Simulation summary

formula, space group, theory, result
Au(O2)F4, P-1, r2SCAN+rVV10, hole effective mass at 7° from the normal to the ac plane 1.2 m_0; hole effective mass at 10° from [101] 5.5 m_0; m* of holes at 24° from the normal to (100) 9.1 m_0
AgF6KTl, "C2, #5", r2SCAN meta-GGA, hole effective mass m_h* at 19° from [100] 5.4 m_0; effective mass of holes at 19° to the ab-plane normal 43 m_0
K2Pa2NpSe6, C2/m, r2SCAN+rVV10, b-axis hole effective mass 6.2 m_0; hole effective mass m_h* at 6° from [100] 19 m_0
CaNpO8P2, "C2, #5", r2SCAN meta-GGA, b-axis hole effective mass 5.7 m_0
C3EuNa3O9, "Ama2, #40", r2SCAN meta-GGA, b-axis hole effective mass 6.2 m_0; hole effective mass along the a axis 6.3 m_0; hole effective mass along c 13 m_0
C2ILaO6, "C2/c, #15", r2SCAN meta-GGA, hole effective mass along the a axis 5.9 m_0; b-axis hole effective mass 6.8 m_0; hole effective mass perpendicular to the ab plane 16 m_0
CaGa2O6Si, "C2/c, #15", r2SCAN meta-GGA, m* of holes at 5° from the normal to (100) 1.8 m_0; b-axis hole effective mass 3.0 m_0; m_h* (5° from c) 6.0 m_0
InF3, Cmcm, r2SCAN meta-GGA, hole effective mass along the a axis 2.9 m_0; b-axis hole effective mass 3.6 m_0; hole effective mass along c 3.9 m_0
HfS4Tl4, "P-1, #2", r2SCAN+rVV10, hole effective mass at 11° from [1−10] 1.2 m_0; m_h* (11° from c) 2.1 m_0; hole effective mass at 14° from [110] 2.7 m_0
P2S7SmTl2, "C2/c, #15", r2SCAN+rVV10, b-axis hole effective mass 0.65 m_0; m* of holes at 11° from the normal to (100) 2.1 m_0; m_h* (11° from c) 6.7 m_0
Nb2Ni3S8, "Pbam, #55", r2SCAN meta-GGA, hole effective mass along c 2.6 m_0; hole effective mass along the a axis 2.7 m_0; b-axis hole effective mass 2.8 m_0
ZnNi3O7, R-3, r2SCAN+U, m* of holes parallel to the (001) plane 33 m_0; hole effective mass along c 21 m_0
Al2BiInS6, "C2/c, #15", r2SCAN meta-GGA, m* of holes at 13° from the normal to (100) 0.77 m_0; b-axis hole effective mass 1.7 m_0; m_h* (13° from c) 1.9 m_0
AgO8Ta3, "P2_1/c, #14", r2SCAN meta-GGA, hole effective mass along the a axis 3.1 m_0; b-axis hole effective mass 5.0 m_0
C4H10Cl4O2W, "Cc, #9", r2SCAN+rVV10, hole effective mass along the a axis 25 m_0
F8MgO2V2, "C2/m, #12", r2SCAN+rVV10, effective mass of holes in the [101] direction 5.9 m_0; b-axis hole effective mass 35 m_0; hole effective mass at 9° from [10−1] 48 m_0
C17H19IN2O, "P-1, #2", r2SCAN+rVV10, hole effective mass at 10° from the b axis 11 m_0; hole effective mass at 10° from [10−1] 35 m_0
BaCeNa2Se4, "P2/m, #10", r2SCAN+rVV10, effective mass of holes at 16° to the ab-plane normal 0.57 m_0; b-axis hole effective mass 2.9 m_0; hole effective mass m_h* at 16° from [100] 4.5 m_0
C12H11FO4S, P-1, r2SCAN+rVV10, hole effective mass m_h* at 7° from [100] 3.3 m_0; m_h* (3° from c) 15 m_0
KHC5O4S2, "P2_1/c, #14", r2SCAN+rVV10, b-axis hole effective mass 4.6 m_0
CrMg2O11V3, "P-1, #2", r2SCAN+U, m* of holes at 11° from the normal to (100) 40 m_0
strontium bromate, "Cc, #9", r2SCAN meta-GGA, b-axis hole effective mass 5.1 m_0; effective mass of holes at 5° to the ab-plane normal 9.2 m_0; hole effective mass m_h* at 5° from [100] 15 m_0
La2Na3NdTe6, "C2/m, #12", r2SCAN+rVV10, hole effective mass perpendicular to the ab plane 0.55 m_0; b-axis hole effective mass 1.5 m_0; hole effective mass along the a axis 1.5 m_0
AuI4In, "I-4, #82", r2SCAN+rVV10, m* of holes parallel to the (001) plane 1.3 m_0; hole effective mass along c 1.4 m_0